Calculations on ScMg2 [Cmcm, no. 63] with r²SCAN yield an average Bader volume of Sc of 19.0 Å3 and an average Bader volume of Mg of 25.3 Å3.
With r²SCAN, we obtain for Zn2Ga [Fd-3m, no. 227] an average Bader volume of Zn of 14.7 Å3 and an average Bader volume of Ga of 18.7 Å3.
Calculations on Zr6AgBi2 [P-62m, no. 189] with r²SCAN yield an average Bader volume of Zr of 19.4 Å3, an average Bader volume of Ag of 26.4 Å3 and an average Bader volume of Bi of 32.8 Å3.
Calculations on SrCaAu2As2 [P-3m1, no. 164] with r²SCAN yield an average Bader volume of Sr of 18.9 Å3, an average Bader volume of Ca of 13.8 Å3, an average Bader volume of Au of 27.4 Å3 and an average Bader volume of As of 26.8 Å3.
Calculations on TaPd6Ag [P4/mmm] with r²SCAN yield an average Bader volume of Ta of 12.6 Å3, an average Bader volume of Pd of 15.8 Å3 and an average Bader volume of Ag of 15.5 Å3.
Calculations on Mg3Pd3Ga8 [Immm, no. 71] with r²SCAN yield an average Bader volume of Mg of 7.1 Å3, an average Bader volume of Pd of 22.5 Å3 and an average Bader volume of Ga of 19.6 Å3.
With r²SCAN, we obtain for SrBiO3 [R-3, no. 148] an average Bader volume of Sr of 17.6 Å3, an average Bader volume of Bi of 14.8 Å3 and an average Bader volume of O of 15.3 Å3.
Calculations on CrTaO5 [Pnma] with r2SCAN+U yield an average Bader volume of Cr of 7.9 Å3, an average Bader volume of Ta of 9.2 Å3 and an average Bader volume of O of 17.0 Å3.